Simulation summary

Within DD-r2SCAN, F on C's site next to a vacancy of C in 4H-SiC (space group P63mc) (in its lowest form at each charge) (remark: not checked against measurements) is found to have a lowest principal value of the elastic dipole (positive if it expands the crystal) (charge +1, Fermi level at the valence band top) of -17.9 eV, a middle principal value of the elastic dipole (positive if it expands the crystal) (charge +1, Fermi level at the valence band top) of 7.4 eV and a highest principal value of the elastic dipole (positive if it expands the crystal) (charge +1, Fermi level at the valence band top) of 24.0 eV.

Within DFT-HSE06, H_i–Mg_Al in theta-Al2O3 (in its lowest form at each charge) (remark: the pair may not be bound; not checked against measurements) is found to have a lowest principal value of the elastic dipole (positive if it expands the crystal) (charge -2, Fermi level at the valence band top) of 12.2 eV, a middle principal value of the elastic dipole (positive if it expands the crystal) (charge -2, Fermi level at the valence band top) of 13.1 eV and a highest principal value of the elastic dipole (positive if it expands the crystal) (charge -2, Fermi level at the valence band top) of 18.0 eV.

Within DFT-r2SCAN, C on O's site next to a vacancy of O in monoclinic HfO2 (space group P21/c) (in the lowest form on its migration path) (remark: not checked against measurements) is found to have a lowest principal value of the elastic dipole (positive if it expands the crystal) (charge 0) of 3.3 eV, a middle principal value of the elastic dipole (positive if it expands the crystal) (charge 0) of 5.1 eV and a highest principal value of the elastic dipole (positive if it expands the crystal) (charge 0) of 8.8 eV.

Within DFT-HSE06, Re_Ga in hexagonal GaN (in its lowest form at each charge) (remark: not checked against measurements) is found to have a lowest principal value of the elastic dipole (positive if it expands the crystal) (charge +2, Fermi level at the valence band top) of 2.1 eV, a middle principal value of the elastic dipole (positive if it expands the crystal) (charge +2, Fermi level at the valence band top) of 9.4 eV and a highest principal value of the elastic dipole (positive if it expands the crystal) (charge +2, Fermi level at the valence band top) of 9.4 eV.

Within DD-r2SCAN, Au on Si's site in beta-Si3N4 (space group P63/m) (in its lowest form at each charge) (remark: not checked against measurements) is found to have a lowest principal value of the elastic dipole (positive if it expands the crystal) (charge -3, Fermi level at the valence band top) of 13.7 eV, a middle principal value of the elastic dipole (positive if it expands the crystal) (charge -3, Fermi level at the valence band top) of 27.7 eV and a highest principal value of the elastic dipole (positive if it expands the crystal) (charge -3, Fermi level at the valence band top) of 31.8 eV.

O_N–Ge_Al in wurtzite AlN (in its lowest form at each charge) was studied in DFT-r2SCAN (remark: not checked against measurements), where its lowest principal value of the elastic dipole (positive if it expands the crystal) (charge -2, Fermi level at the valence band top) equals 8.9 eV, its middle principal value of the elastic dipole (positive if it expands the crystal) (charge -2, Fermi level at the valence band top) equals 18.7 eV and its highest principal value of the elastic dipole (positive if it expands the crystal) (charge -2, Fermi level at the valence band top) equals 26.1 eV.